Simulation summary

* amorphous In-Ga-Zn-O (In:Ga:Zn = 10:1:1), In atom (bonded to 5 O; 3.77 Å from the defect) at an O vacancy holding one H (charge -1; as H on metal; the missing O was bonded to 3 In; nearest metals In at 1.8 Å, In at 2.2 Å, In at 2.2 Å, In at 2.9 Å and In at 3.6 Å): DFT (r2SCAN) (remark: such values missed their lab check, which had only other elements; a learned potential made the glass; it may ionize in a larger cell; metals trap two of the electrons, and in HSE06 such forms are almost never as stable as charge +1) quadrupole coupling C_Q of ¹¹⁵In -136 MHz, field-gradient asymmetry η 0.69
* a-InZnO (In:Zn = 1:2), In atom (bonded to 5 O; 3.71 Å from the defect) at an O vacancy holding two H (charge 0; as two H on metals; the missing O was bonded to 2 In and 1 Zn; nearest metals Zn at 1.8 Å, In at 1.9 Å, In at 2.4 Å, In at 3.1 Å and Zn at 3.6 Å): DFT (r2SCAN) (remark: such values missed their lab check, which had only other elements; a learned potential made the glass) quadrupole coupling C_Q of ¹¹⁵In 147 MHz, field-gradient asymmetry η 0.32
* amorphous In-Ga-Zn oxide (In:Ga:Zn = 5:1:6), In atom (bonded to 5 O; to 6 O without the defect; 2.47 Å from the defect) at an O vacancy holding one H (charge +1; as H on metal; the missing O was bonded to 2 In and 2 Zn; nearest metals Zn at 1.7 Å, In at 2.0 Å, In at 2.6 Å, Zn at 2.8 Å and Zn at 3.0 Å): DFT (r2SCAN) (remark: such values missed their lab check, which had only other elements; a learned potential made the glass) quadrupole coupling C_Q of ¹¹⁵In 219 MHz, field-gradient asymmetry η 0.43
* a-InZnO (In:Zn = 1:1), In atom (bonded to 5 O at 2.02 to 2.23 Å), melt-quench model no. 6, without defects: LAK on r²SCAN geometries (remark: such values missed their lab check, which had only other elements; a learned potential made the glass) quadrupole coupling C_Q of ¹¹⁵In -323 MHz
* amorphous In-Ga-Zn oxide (In:Ga:Zn = 3:2:1), In atom (bonded to 6 O at 2.14 to 2.28 Å), defect-free, quenched sample 6: r²SCAN with semicore states (remark: such values missed their lab check, which had only other elements; a learned potential made the glass) quadrupole coupling C_Q of ¹¹⁵In 177 MHz
* a-InGaO (In:Ga = 1:1), In atom (bonded to 5 O; 3.79 Å from the defect) at interstitial H (charge -1; as H on metal; nearest metals Ga at 1.5 Å, Ga at 1.7 Å, Ga at 2.9 Å, In at 3.0 Å and In at 3.3 Å): LAK on r²SCAN geometries (remark: such values missed their lab check, which had only other elements; a learned potential made the glass; usually not the lowest form at this charge) quadrupole coupling C_Q of ¹¹⁵In 157 MHz
* amorphous In-Ga-Zn-O (In:Ga:Zn = 2:1:3), In atom (bonded to 5 O; to 6 O without the defect; 2.33 Å from the defect) at an O vacancy holding one H (charge -1; as H on metal; the missing O was bonded to 1 In, 1 Ga and 1 Zn; nearest metals Zn at 1.7 Å, Ga at 1.7 Å, In at 2.3 Å, In at 2.8 Å and Zn at 3.2 Å): HSE06 on r²SCAN geometries (remark: such values missed their lab check, which had only other elements; a learned potential made the glass; it may ionize in a larger cell; metals trap two of the electrons, and in HSE06 such forms are almost never as stable as charge +1) quadrupole coupling C_Q of ¹¹⁵In 214 MHz
* amorphous In-Ga oxide (In:Ga = 2:1), In atom (bonded to 5 O; to 6 O without the defect; 3.85 Å from the defect) at an O vacancy with one H 2.8 Å away (charge -1; as H on metal; the missing O was bonded to 2 In and 2 Ga; the metals nearest to the vacant site are In at 1.8 Å, Ga at 1.9 Å, In at 2.2 Å, Ga at 2.5 Å and Ga at 3.6 Å): DFT (r2SCAN) (remark: such values missed their lab check, which had only other elements; a learned potential made the glass; metals trap two of the electrons, and in HSE06 such forms are almost never as stable as charge +1; includes a lasting rearrangement of the glass) quadrupole coupling C_Q of ¹¹⁵In 368 MHz, field-gradient asymmetry η 0.12
* a-InGaO (In:Ga = 3:1), In atom (bonded to 4 O; 3.92 Å from the defect) at interstitial H (charge -1; as H on metal; nearest metals In at 1.8 Å, In at 2.1 Å, In at 2.3 Å, In at 2.8 Å and In at 3.5 Å): HSE06 on r²SCAN geometries (remark: such values missed their lab check, which had only other elements; a learned potential made the glass; usually not the lowest form at this charge) quadrupole coupling C_Q of ¹¹⁵In -301 MHz
* amorphous In-Ga-Zn oxide (In:Ga:Zn = 3:1:1), In atom (bonded to 4 O and 1 H; to 5 O without the defect; 1.97 Å from the defect) at an O vacancy holding one H (charge -1; as H on metal; the missing O was bonded to 3 In and 1 Zn; nearest metals In at 2.0 Å, Zn at 2.2 Å, In at 2.3 Å, In at 2.3 Å and Ga at 3.0 Å): DFT (r2SCAN) (remark: such values missed their lab check, which had only other elements; a learned potential made the glass; it may ionize in a larger cell; metals trap two of the electrons, and in HSE06 such forms are almost never as stable as charge +1; includes a lasting rearrangement of the glass; the sign means little, as η is near 1) quadrupole coupling C_Q of ¹¹⁵In 184 MHz, field-gradient asymmetry η 0.95
* amorphous In-Ga-Zn-O (In:Ga:Zn = 4:1:1), In atom (bonded to 5 O; to 4 O without the defect; 2.70 Å from the defect) at an O vacancy holding two H (charge +2; as one H on metal and a hydroxyl; the missing O was bonded to 4 In; nearest metals In at 2.1 Å, In at 2.3 Å, In at 2.5 Å, In at 2.6 Å and Ga at 3.3 Å): LAK on r²SCAN geometries (remark: such values missed their lab check, which had only other elements; a learned potential made the glass; the sign means little, as η is near 1) quadrupole coupling C_Q of ¹¹⁵In 275 MHz
* a-InZnO (In:Zn = 2:1), In atom (bonded to 5 O; 3.64 Å from the defect) at interstitial H (charge -1; as a hydroxyl; nearest metals In at 2.4 Å, In at 2.5 Å, Zn at 2.6 Å, In at 2.7 Å and In at 2.8 Å): LAK on r²SCAN geometries (remark: such values missed their lab check, which had only other elements; a learned potential made the glass; it may ionize in a larger cell; metals trap two of the electrons, and in HSE06 such forms are almost never as stable as charge +1; includes a lasting rearrangement of the glass; the sign means little, as η is near 1) quadrupole coupling C_Q of ¹¹⁵In 110 MHz
* amorphous In-Ga-Zn-O (In:Ga:Zn = 5:1:3), In atom (bonded to 5 O and 1 H; to 6 O without the defect; 1.99 Å from the defect) at an O vacancy holding two H (charge 0; as two H on metals; the missing O was bonded to 2 In, 1 Ga and 1 Zn; nearest metals Zn at 2.1 Å, Ga at 2.1 Å, In at 2.2 Å, In at 2.3 Å and In at 3.4 Å): LAK on r²SCAN geometries (remark: such values missed their lab check, which had only other elements; a learned potential made the glass; the sign means little, as η is near 1) quadrupole coupling C_Q of ¹¹⁵In 153 MHz
* melt-quenched amorphous InGaZnO4 (quench rate 270 K/ps), In atom (bonded to 5 O; to 6 O without the defect; 3.43 Å from the defect) at an O vacancy holding one H (charge -1; as H on metal; the missing O was bonded to 1 In, 1 Ga and 2 Zn; nearest metals Ga at 1.7 Å, Zn at 1.9 Å, In at 2.1 Å, Zn at 2.2 Å and Zn at 3.4 Å): HSE06 on r²SCAN geometries (remark: such values missed their lab check, which had only other elements; a learned potential made the glass; metals trap two of the electrons, and in HSE06 such forms are almost never as stable as charge +1) quadrupole coupling C_Q of ¹¹⁵In -271 MHz
* amorphous In-Ga-Zn-O (In:Ga:Zn = 2:3:1), In atom (bonded to 6 O at 2.09 to 2.30 Å), melt-quench model no. 5, without defects: LAK on r²SCAN geometries (remark: such values missed their lab check, which had only other elements; a learned potential made the glass; the sign means little, as η is near 1) quadrupole coupling C_Q of ¹¹⁵In -108 MHz
* amorphous form of In2O3, In atom (bonded to 5 O at 2.09 to 2.21 Å), melt-quench model no. 7, without defects: r²SCAN with semicore states (remark: such values missed their lab check, which had only other elements; a learned potential made the glass) quadrupole coupling C_Q of ¹¹⁵In 214 MHz